crystal & space group & method & polycrystalline longitudinal sound velocity [km s⁻¹] & transverse sound velocity v$_t$ of the polycrystalline aggregate [km s⁻¹] & θ$_D$^el [K] \\
\hline
Cd$_3$GeN & Pm$\bar{3}$m & PET-MAD-S 1.6 (machine-learned potential) & 3.697 & 1.433 & 182.8 \\
KBaHgBi & F-43m & PET-MAD-S 1.6 (machine-learned potential) & 2.524 & 1.475 & 145.2 \\
ordered Mo$_{0.75}$W$_{0.25}$C & Cm & DFT-HSE06 & 5.802 & 3.077 & 460.7 \\
MnTiNbAu & P4mm & DFT-PBEsol & 4.801 & 2.460 & 328.2 \\
half-Heusler TaPtGa & - & PET-OMAD-S (machine-learned potential) & 4.451 & 2.205 & 281.3 \\
LaPd$_4$Au & Cmmm & DFT-PBEsol & 4.379 & 2.177 & 275.5 \\
Ti6Ga2BC & C2/m & DFT-PBEsol & 7.279 & 4.346 & 592.9 \\
LuFeNO & P4/mmm & DFT-PBEsol & 5.768 & 3.341 & 490.6 \\
ordered Cs$_{0.5}$Rb$_{0.5}$Mg$_{0.25}$Cd$_{0.75}$P & Fmm2 & DFT-PBEsol & 3.128 & 1.878 & 204.5 \\
NiAl$_7$ & Fm$\bar{3}$m & EAM (force field) & 6.592 & 3.390 & 449.2 \\
BaSrAuP & F-43m & MACE-MPA-0 (machine-learned potential) & 2.999 & 1.656 & 178.2 \\
NbTaV & Imma & DFT-PBEsol & 4.942 & 2.185 & 287.9 \\